crystal  case  functional  remark  result
free-standing (100) slab of polar orthorhombic (Pca21) HfO₂ with 6 cation layers  polar axis along c, 1×2 supercell, clean surfaces, 2 Y substituting for Hf in the second cation layer, 1 O vacancy, both per 51 Å² supercell  PBEsol on r²SCAN+rVV10 geometries  not checked against measurements  solution energy (taking up bixbyite Y2O3 and giving off monoclinic HfO2) 0.449 eV per Y; change on doping in the vacuum-level step (face near the dopants minus far face) -0.49 eV
freestanding Hf₀.₅Zr₀.₅O₂ membrane with (101) faces and 6 cation layers, derived from the tetragonal P42/nmc polymorph  indexed on a 3.6 × 3.6 × 5.2 Å cell, Hf and Zr in alternate planes, bare, doped with 2 Y for Hf and 1 O vacancy per 45 Å² cell, dopants in the middle layers  r²SCAN+rVV10  not checked against measurements; the doped film is only metastable  solution energy (taking up bixbyite Y2O3 and giving off monoclinic HfO2) -0.191 eV per Y; magnitude of the change on doping in the vacuum-level step 0.47 eV
a free-standing (101) film of 6 cation layers cut from tetragonal (P42/nmc) ZrO2  indexed on a 3.6 × 3.6 × 5.2 Å cell, bare, doped with 2 Y for Zr and 1 O vacancy per 45 Å² cell, dopants in the outermost cation layer  one-shot HSE06 on r²SCAN+rVV10 orbitals and geometries  not checked against measurements  solution energy (taking up bixbyite Y2O3 and giving off monoclinic ZrO2) -0.707 eV per Y
free-standing α-Al₂O₃ in the corundum structure (R3̄c, (011̄2) slab, thickness = 8 cation layers)  indexed on a 4.8 × 4.8 × 13.0 Å cell, 2×2 cell, bare, doped with 1 Y for Al per 97 Å² cell, dopants in the outermost cation layer  PBEsol on r²SCAN+rVV10 geometries  not checked against measurements  solution energy (taking up bixbyite Y2O3 and giving off corundum) 0.074 eV per Y; change on doping in the vacuum-level step (face near the dopants minus far face) -0.91 eV